Computed values

1. HfSi5N8 (I-4, #82): DFT (PBEsol) softest optical mode frequency at q = 0 (negative if unstable) 48.62 cm⁻¹, average high-frequency dielectric constant 5.313, orientationally averaged refractive index in the long-wavelength limit 2.305, Δn (n_e − n_o) 0.023
2. NaPb (P4/mmm, #123): DFT (PBEsol) softest optical mode frequency at q = 0 (negative if unstable) 114.7 cm⁻¹
3. TaNbC2 (P-6m2): PET-MAD-S 1.6 (machine-learned potential) softest optical mode frequency at q = 0 (negative if unstable) 188.5 cm⁻¹
4. PbSnSb2 (R3m, #160): PBE+D3(BJ) softest optical mode frequency at q = 0 (negative if unstable) 21.71 cm⁻¹